- thermal ALD of Rh on Rh(111) from alternating pulses of (η5-C5H5)Rh(CO)2 and NH3, doses: 10 Pa for 2 s then 100 Pa for 10 s, with 5 s purges: a mean-field microkinetic model on optB88-vdW//rev-vdW-DF2 (worse than guessing on published processes) (remark: this model missed its lab check; the model has no sink for the precursor's carbon, so any that stays limits growth; no growth of Rh, with solid C favoured; that may be false, as this functional puts deposition too far uphill) net growth per cycle of rhodium at a deposition temperature of 100 °C 0.00 atoms/nm², net growth per cycle of rhodium at a deposition temperature of 200 °C 0.00 atoms/nm², net growth per cycle of rhodium at a deposition temperature of 300 °C 0.00 atoms/nm², net growth per cycle of rhodium at a deposition temperature of 400 °C 0.021 atoms/nm²